First-principles data

crystal  theory  Δ‡S at 298 K and 1 bar (doublet PES, referenced to separated reactants) [J/(mol K)]  ΔZPVE from the separated reactants to the doublet TS [kJ/mol]
gas-phase abstraction Ir(EtCp)(CO)2 + H → Ir(cyclo[C(CHCH3)CHCHCHCH])(CO)2 + H2  ωB97X-D3(BJ)  -99.5  -6.9